First-principles data

Within PBEsol, AgBr3 [R-3m] is found to have an atomic volume of 30 Å³ per atom. Within MACE-MPA-0 (machine-learned potential), BiSbOS2 [Cmc21] is found to have an atomic volume of 23 Å³ per atom. Within PBEsol, LaIrAl [P-62m] is found to have an atomic volume of 20 Å³ per atom. Within PBEsol, ZrAsS [Immm] is found to have an atomic volume of 19 Å³ per atom. WPt2Cu [P4/mmm] was studied in EAM (force field), where its atomic volume equals 15 Å³ per atom. Ta3Nb4 [I4/mmm] was studied in r2SCAN, where its atomic volume equals 18 Å³ per atom. Within r2SCAN, SnGe2SiC2 [P1] is found to have an atomic volume of 16 Å³ per atom. Ti2MoPt [P4/mmm] was studied in HSE06, where its atomic volume equals 15 Å³ per atom.